| Crystal | Space group | Functional | Excess enthalpy over a mechanical mixture of I41md In2S2Te and I41md In2S2Se [meV atom⁻¹] | Highest Γ-point phonon frequency of the simulation cell [cm⁻¹] |
|---|---|---|---|---|
| In4S4SeTe | Imm2 | LDA | 0.959 | 346.7 |